tetragonal Cs2Cu6Au9 (P4/mmm), (001) face, different surface termination by PBE → surface energy 0.49 J/m2